formula, symmetry, theory, correction by diffusion Monte Carlo to the cohesive energy [eV per atom]
SrSiF6, "R-3m, rhombohedral", "diffusion Monte Carlo on cohesion (with LDA's fixed nodes, against r2SCAN+rVV10)", -0.05
Sr2OTe, "P4/nmm, tetragonal", "diffusion Monte Carlo on cohesion (with LDA's fixed nodes, against r2SCAN+rVV10)", -0.27
chalcopyrite MgSiAs2, I-42d, "diffusion Monte Carlo on cohesion (with LDA's fixed nodes, against r2SCAN+rVV10)", -0.17
SrNaAs, "P-62m, hexagonal", "diffusion Monte Carlo on cohesion (with LDA's fixed nodes, against r2SCAN)", -0.07
SiH, "P-3m1, trigonal", "diffusion Monte Carlo on cohesion (with LDA's fixed nodes, against r2SCAN+rVV10)", -0.05
Ba4KB3N6, "Im-3m, cubic", "diffusion Monte Carlo on cohesion (with LDA's fixed nodes, against r2SCAN)", -0.14
SrSeO4, "I41/a, tetragonal", "diffusion Monte Carlo on cohesion (with LDA's fixed nodes, against r2SCAN)", -0.04
ilmenite-type KSbO3, -, "diffusion Monte Carlo on cohesion (with LDA's fixed nodes, against r2SCAN)", 0.08